MACE-MPA-0 (machine-learned potential) gives Ba2CuTlO5 (barium copper thallium oxide) [P4/mmm, No. 123] a formation energy per atom of -1.64 eV/atom.

DFT-PBEsol gives Mg10ZnPb [P-62m] (-0.75% biaxial strain in the (0001) plane) an atomic volume of 21.9 Å^3/atom.

EAM (force field) gives Fe2CoNi intermetallic [P4/mmm, No. 123] (remark: doubtful: it relaxed to a cell whose proportions differ from the given one's by over 8%) a lowest q = 0 optical phonon frequency ν_opt (minus sign if imaginary) of 72.18 cm⁻¹.

DFT-PBEsol gives ordered In0.2Al0.8Sb [Cm, No. 8] (remark: doubtful) a conduction-band effective mass of 0.17 m0.

AM05 predicts that ScAlO3 (scandium aluminate) [R32, No. 155] has a calculated E_g^dir of 4.496 eV.

PBE+D3(BJ) gives Zr2TiSnS8 (zirconium titanium tin sulfide) [P2/m, No. 10] a formation energy per atom of -1.27 eV/atom.

Stillinger-Weber (force field) gives Hg4TeSSe2 [Pm, No. 6] a lowest q = 0 optical phonon frequency ν_opt (minus sign if imaginary) of 43.17 cm⁻¹.

revPBE predicts that an isolated sheet of MoSe2 (molybdenum diselenide) (in the unit cell of MoS2) has an ionisation energy of 5.06 eV.

DFT-PBEsol predicts that MnFeNi6 intermetallic [P4/mmm, No. 123] has a theoretical density of 8.964 g/cc, an average nearest-neighbour interatomic distance of 2.461 Å, a unit-cell edge length a of 3.500 Å, a c-axis lattice parameter of 7.002 Å and a mean distance between the nickel site and the 12 closest atoms of 2.475 Å.

DFT-PBEsol gives TaPO5 [C2/c, No. 15] (-2.4% biaxial strain parallel to (100)) an energy relative to the unstrained structure of 10.23 meV per atom and an average in-plane normal stress (+ tensile, − compressive) of -5.030 GPa.

MACE-MPA-0 (machine-learned potential) gives ZrSiSe (zirconium silicon selenide) [P4/nmm, No. 129] an elastic tensor component C44 of 84.95 GPa, an isotropic Poisson ratio (VRH) of 0.169, a polycrystalline longitudinal sound velocity of 5.864 km s⁻¹, a transverse acoustic velocity v_T in polycrystalline form of 3.702 km s⁻¹ and a Debye temperature (elastic) of 458.1 K.

DFT-PBE gives ordered AlP0.6As0.4 [R3m, No. 160] (uniaxial strain ∥ [0001]: +2%) an energy relative to the unstrained structure of 3.684 meV per atom and a longitudinal stress in uniaxial tension (+) or compression (−) of 2.697 GPa.

DFT-PBE predicts that ScCu4In3O8 [C2/m] has a conduction-band effective mass of 0.52 m0.

DFT-PBE gives Ga2Al3BN6 [P3m1, No. 156] a conduction-band effective mass of 0.29 m0.

PBE+SOC gives ordered AlP0.5As0.5 [R3m, No. 160] a conduction-band effective mass of 0.33 m0.

DFT-PBEsol gives Li2Fe2PAs [P4mm, No. 99] (antiferromagnetic order between adjacent (100) planes) a DOS within ~0.4 eV of E_F of 0.556 states/eV per atom and a maximum site-projected spin moment of 0.001 μB.